Calculated properties

PBEsol gives a sheet of Ge10SiCP12 an average nearest-neighbor distance of 2.247 angstrom, a separation of the outermost nuclei along the surface normal of 4.648 angstrom, an a-axis lattice constant of 7.112 angstrom, a lattice parameter b of 10.63 angstrom, a mean separation ⟨d⟩ between silicon and its 4 closest neighbors of 2.349 angstrom and a mean separation ⟨d⟩ between carbon and its 4 closest neighbors of 1.959 angstrom.
r2SCAN gives a (110) slab of stishovite (SiO2) (P4_2/mnm, no. 136) (5.9 Å thick) an average nearest-neighbor distance of 1.694 angstrom, a film thickness t from the outermost nuclear positions of 5.486 angstrom and a shortest nearest-neighbor distance of 1.654 angstrom.
PBEsol gives a (11-20) slab of GaAl2PAs2 (P3m1, no. 156) (7.9 Å thick) an average nearest-neighbor distance of 2.388 angstrom, a film thickness t from the outermost nuclear positions of 6.574 angstrom and a shortest nearest-neighbor distance of 2.325 angstrom.
PBE gives a (010) thin film of tungsten zirconium silicide (WZrSi2) (around 10 Å in thickness, indices relative to the ordered structure's axes, outermost Zr exchanged for Ta) an average nearest-neighbor distance of 2.496 angstrom, a separation of the outermost nuclei along the surface normal of 8.866 angstrom and a nearest-neighbour distance from a substitution site to the rest of the slab of 2.413 angstrom.
PBE predicts that the (11-20) surface of CuPt-ordered Ga2AsSb (R3m) (8.5 Å film) has an average nearest-neighbor distance of 2.534 angstrom, a film thickness t from the outermost nuclear positions of 7.264 angstrom and a shortest nearest-neighbor distance of 2.476 angstrom.
r2SCAN predicts that a (010) slab of ordered Sc0.75Al0.25N (C2/m, no. 12) (4.6 Å thick) has an average nearest-neighbor distance of 2.016 angstrom, a film thickness t from the outermost nuclear positions of 3.102 angstrom and a shortest nearest-neighbor distance of 1.847 angstrom.
PBEsol predicts that a (110) slab of B2 PdCu (14.7 Å thick) has an average nearest-neighbor distance of 2.554 angstrom, a film thickness t from the outermost nuclear positions of 12.53 angstrom and a shortest nearest-neighbor distance of 2.539 angstrom.
PBE predicts that the (10-10) surface of LiI (P63mc) (11.9 Å film) has an average nearest-neighbor distance of 2.721 angstrom, a film thickness t from the outermost nuclear positions of 9.512 angstrom and a shortest nearest-neighbor distance of 2.643 angstrom.
PBE predicts that a (110) slab of CoCuAl intermetallic (F-43m, no. 216) (5.9 Å thick) (remark: doubtful) has an average nearest-neighbor distance of 2.365 angstrom, a film thickness t from the outermost nuclear positions of 4.613 angstrom and a shortest nearest-neighbor distance of 2.276 angstrom.
PBEsol predicts that a (0001) slab of manganese germanide (Mn3Ge) (P6_3/mmc, no. 194) (4.1 Å thick) has an average nearest-neighbor distance of 2.354 angstrom, a film thickness t from the outermost nuclear positions of 2.545 angstrom and a shortest nearest-neighbor distance of 2.282 angstrom.
PBEsol gives a (111) slab of Cs2GeCl6 (Fm-3m, no. 225) (11.8 Å thick) an average nearest-neighbor distance of 2.589 angstrom, a film thickness t from the outermost nuclear positions of 8.629 angstrom and a shortest nearest-neighbor distance of 2.303 angstrom.
PBE gives the (010) surface of Ge2N2O (Cmc21) (8.8 Å film) an average nearest-neighbor distance of 1.786 angstrom, a film thickness t from the outermost nuclear positions of 7.390 angstrom and a shortest nearest-neighbor distance of 1.734 angstrom.
PBEsol predicts that the (100) surface of KNi2Se2 (I4/mmm) (7.8 Å film) has an average nearest-neighbor distance of 2.496 angstrom, a film thickness t from the outermost nuclear positions of 6.261 angstrom and a shortest nearest-neighbor distance of 2.234 angstrom.
PBE predicts that a (0001) slab of Cu2Al3 intermetallic (P-3m1, no. 164) (20.2 Å thick) has an average nearest-neighbor distance of 2.497 angstrom, a film thickness t from the outermost nuclear positions of 18.80 angstrom and a shortest nearest-neighbor distance of 2.439 angstrom.
PBEsol predicts that a (11-20) slab of GaSbP6 (R3m, no. 160) (18.2 Å thick) has an average nearest-neighbor distance of 2.302 angstrom, a film thickness t from the outermost nuclear positions of 17.71 angstrom and a shortest nearest-neighbor distance of 2.187 angstrom.
PBEsol predicts that a (100) slab of CoFe intermetallic (Cmmm, no. 65) (8.3 Å thick) has an average nearest-neighbor distance of 2.360 angstrom, a film thickness t from the outermost nuclear positions of 6.886 angstrom and a shortest nearest-neighbor distance of 2.334 angstrom.